Simulation summary

According to r2SCAN+rVV10, manganese on the silicon site (Mn_{Si}) in Ge4Si [I-4m2] (1 out of 6) (remark: doubtful: it includes the strain energy of another functional's geometry) has a substitution energy of 1.43 eV.